1. Ca8Ti15GeO40 (space group Cm): r²SCANh atomic volume 13 Å3/atom
2. Bi2MgO5 (space group Pbca), Cu at the Mg position: r²SCAN, against HSE06's band edges donor ionisation energy (EC − ED) 0.90 eV, deepest defect energy level (above the VBM or below the CBM, whichever is closer) 0.76 eV
3. Rb2LiGaF6 (space group R-3m): r²SCAN+rVV10 volumetric mass density 4.40 g/cm3, energy above the lowest-energy combination of other phases -21 meV atom⁻¹, cohesive energy Ec 4.31 eV per atom
4. MnSi15N32 (space group R-3): r2SCAN elastic shear modulus 354 GPa, Young's modulus 791 GPa
5. LuP3O9 (space group Cc): HSE06 calculated bandgap energy 7.6 eV
6. CuBe2GaS4 (space group I-4), (110) slab: r2SCAN surface energy 1.1 J/m2
7. RbAgO (space group I4/mmm): r2SCAN calculated bandgap energy 1.8 eV
8. MoCoB (space group Pnma): r2SCAN γ (most stable face and termination) 3.26 J/m2, WF of the most easily formed facet in its most stable termination 4.92 eV
9. CsHf2(AsO4)3 (space group R-3c): HSE06 calculated bandgap energy 6.5 eV
10. ZrWMoO8 (space group P3m1), (0001) slab: r²SCAN+D4 surface energy 0.2 J/m2
11. CdAlSbS (space group R3m), (11-20) slab: r²SCAN+rVV10 semilocal electron affinity χ = E_vac − EC 4.46 eV, ionisation potential from a semi-local functional 5.09 eV
12. Mn5Ge3 (space group P63/mcm), (10-12) slab: r2SCAN (remark: on (10−12), next to Mn) DFT-r2SCAN transition-state energy for bond cleavage in H2 0.30 eV
13. La2GaTe (space group Cmcm), neutral Ga vacancy: r2SCAN total magnetic moment change ΔM upon vacancy formation 0.75 μB
14. Ca3Au3In (space group Pnma), (102) slab: PBEsol vacuum work function 3.3 eV
15. alpha-Bi2Mo3O12: HSE06 calculated smallest direct gap 4.01 eV, calculated E_gap with SO coupling 3.74 eV, volumetric mass density 6.03 g/cm3, energy above the lowest-energy combination of other phases 6 meV atom⁻¹ [expt.: band gap 2.88 eV, density 5.95 g/cm³ (monoclinic, 298 K)]
16. LaZnC (space group C2/m): r2SCAN atomic volume 20 Å3/atom